Computed values

| formula | system | method | remark | result |
|---|---|---|---|---|
| (1̄11)-oriented monoclinic HfO₂ with a bare surface | band of the symmetric C-H stretch of CH3 bonded to Si (3 modes per cell) at the reacting site after the step SiMe3(NMe2) → SiMe3* + NMe2*, 1.3 nm² cell | PBEsol | the product may have lower forms | average bond length for the stretching mode 1.104 angstrom |
| Ir(111), with a quarter layer of O in fcc hollows (2×2) | etch step HCl(g) → Cl (on 1 Ir) + H (on 1 O) (HCl splitting its H-Cl bond, starting over Ir and O), 1.02 nm² cell | r2SCAN+rVV10 | - | ZPE correction to E_ads before reaction 0.05 eV; zero-point energy correction to the reaction energy, from separated reactants to product 0.14 eV |
| amorphous InGaZnO4 of low density (5.24 g/cm³) | O atom (bonded to 3 In; 3.63 Å from the defect) at interstitial H (charge -1; as a hydroxyl; nearest metals In at 2.4 Å, In at 2.5 Å, Zn at 2.6 Å, Zn at 2.8 Å and Ga at 3.1 Å) | r2SCAN | such values missed their lab check; a learned potential made the glass; metals trap two of the electrons, and in HSE06 such forms are almost never as stable as charge +1; includes a lasting rearrangement of the glass | ¹⁷O quadrupolar coupling constant C_Q 4.82 MHz; quadrupolar asymmetry 0.48 |
| a Si dangling bond (backed by two O and one Si) near the interface of SiO2 on Si(110) | 1.4 Å into the amorphous SiO2 from interface 1, total charge 0, reaction: Si• + H2O → Si-OH + H | HISS | one path at one site in one model; the released atom ends up bonded, not free; an end point may not be fully relaxed; more than one step, with one saddle converged; the path dips below its start; not checked against measurements | forward reaction barrier 0.64 eV |
| NH₃ adspecies on the Si-terminated (011) surface of IrSi (cell axes b < a < c) | - | detailed balance with unit sticking on r2SCAN+rVV10//rev-vdW-DF2 | the same calculation in rev-vdW-DF2 missed its lab check on binding energies | base-10 logarithm of the desorption rate constant in s⁻¹ at 200 °C 0.7; base-10 logarithm of the desorption rate constant in s⁻¹ at 300 °C 3.3; base-10 logarithm of the desorption rate constant in s⁻¹ at 400 °C 5.0 |
| SiI₃OH(ads) → SiI₂OH(ads) + I(ads) on Si-terminated tetragonal MoSi₂(112) | - | harmonic transition-state theory on optB88-vdW//rev-vdW-DF2 | the same calculation in rev-vdW-DF2 missed its lab check on barriers | base-10 logarithm of the forward reaction rate constant in s⁻¹ at 200 °C 10.2; base-10 logarithm of the forward reaction rate constant in s⁻¹ at 300 °C 10.7; base-10 logarithm of the forward reaction rate constant in s⁻¹ at 400 °C 11.1; log10 of the reverse rate constant in s⁻¹ at 300 °C, per site at unit coverages -2.5; log10 of the reaction probability per incident gas molecule at 300 °C -0.2 |
| the aqueous cleavage of the B-O bond of B(OH)2-OB(OH)2 (a cluster model of B2O3) by water | 3 further explicit waters, in pure water, associative path | ωB97M-V/C-PCM//B3LYP-D4 | this method missed its lab check; the change with temperature is unreliable | log10 of the Eyring rate constant per bond (s⁻¹) in pure water at 80 °C 3.5; log10 of the Eyring rate constant per bond (s⁻¹) in pure water at 160 °C 3.8 |
| one rhodium atom on free-standing monolayer 1H-WS₂ with a vacancy of one tungsten and all its six sulfur neighbours | - | HSE06+rVV10 on r2SCAN+rVV10 geometries | the same calculation in r2SCAN+rVV10 missed its lab check; the empty opening is metastable | depth of the deepest binding site below the free-atom energy (positive if bound) 6.41 eV; energy at the most stable site relative to an adatom on the pristine sheet -4.03 eV |
| gaseous Zn(C2H5)Cl | 10 Pa in 100 Pa of N2 | unimolecular rate theory on ωB97M(2)//PBE0-D3(BJ) | the same calculation in ωB97M-V missed its lab check on main-group rates | base-10 logarithm of the total one-step unimolecular dissociation rate in s⁻¹ at 100 °C -18.3; base-10 logarithm of the total one-step unimolecular dissociation rate in s⁻¹ at 200 °C -11.7; base-10 logarithm of the total one-step unimolecular dissociation rate in s⁻¹ at 300 °C -7.3; base-10 logarithm of the total one-step unimolecular dissociation rate in s⁻¹ at 400 °C -4.2; T_dec (total one-step unimolecular decomposition rate = 0.01 s⁻¹) 495 °C |
| OH-terminated a-WO₃ (4.1 OH/nm²) as a model for tungsten native oxide | reaction O-H* + Ru(tmm)(CO)3 → O-Ru(CO)3(tmm·H)* (Ru(tmm)(CO)3 = tricarbonyl(trimethylenemethane)ruthenium) at a full inhibitor layer of butylphosphonic acid (bound by BuPO3H2 + OH* → PC4H10O3* + H2O; 1.4 per nm²), less one molecule per cell,, 1.46 nm² cell, gas at 10 Pa | transition-state theory on HSE06-D3(BJ)//r2SCAN+rVV10 | not checked against measurements; from a constrained structure, not a true saddle; one patch of a glass that a learned potential made; with estimated vibrations | Arrhenius activation energy of the reaction from the adsorbed state at 250 °C 0.69 eV; log10 of the rate constant from the adsorbed state in s⁻¹ at 250 °C 6.3; base-10 logarithm of the reverse rate coefficient in s⁻¹ at 250 °C 1.7; base-10 logarithm of the per-site forward rate in s⁻¹ at 250 °C, assuming no reverse reaction 0.1 |
| gas-phase reaction In(OtBu)3 + H2S → In(OtBu)2(SH) + tBuOH | - | CCSD(T)//PBE0-D3(BJ) | not checked against measurements | 298 K reaction enthalpy -48.6 kJ mol⁻¹ |
| N on O's site in amorphous In-Ga oxide (In:Ga = 3:1) | at an O site originally bonded to Ga at 1.95 Å, In at 2.14 Å, In at 2.26 Å, In at 2.45 Å | HISS | a learned potential made the glass; not checked against measurements, and a related check on crystals missed; a single hole may be bound too weakly; one site in one model | trap depth Ec − Et (0/+) 1.10 eV; trap depth Ec − Et (-/0) 1.09 eV; trap level Et − Ev (0/+) 2.15 eV; trap level Et − Ev (-/0) 2.16 eV |